DFT results

Calculations on intermetallic Au₂GaBi (space group #166) with r2SCAN yield a DOS at E_F with SOC of 0.39 per eV per atom.
Calculations on TlNiTcF₆ (thallium nickel technetium fluoride) (space group #74) with r2SCAN+U yield an energy above the ground-state hull of 110 meV per atom, a density of 5.67 g cm⁻³ and a DFT+SOC formation energy of -2.157 eV/atom.
Calculations on Ni₁₅O₁₆ (nickel oxide) (space group #166) with r2SCAN+U yield a density of states at the Fermi energy of 0.17 per eV per atom.
Calculations on Cs₃Cu₂HgCl₉ (cesium copper mercury chloride) (space group #164) with r2SCAN+rVV10 yield an E_form of -1.47 eV/atom.
With r2SCAN, we obtain for Ca₂Sc₂Sn₂O (calcium scandium tin oxide) (space group #139) a ρλ along the worst axis of 175 ×10⁻¹⁶ Ω m².
With HSE06, we obtain for LaFeRhGe₂ (lanthanum iron rhodium germanide) (space group #119) a calculated energy band gap of 0.00 eV.
Calculations on HoCrO₄ (holmium chromate) (space group #98) with r2SCAN+U shifted to the HSE06 gap yield a long-wavelength refractive index of 2.16, an electronic dielectric constant of 4.68, a refractive index at 589 nm of 2.52, a Δn (long-wavelength limit) of 0.177, a birefringence at 589 nm of 0.146 and a direct absorption edge (α = 1 μm⁻¹) of 2.33 eV.
With r2SCAN, we obtain for intermetallic NbCoRu (space group #12) a nearest-neighbour bond length d(Co–Ru) of 2.59 Å, a nearest-neighbour bond length d(Nb–Co) of 2.59 Å and a nearest-neighbour bond length d(Nb–Ru) of 2.66 Å.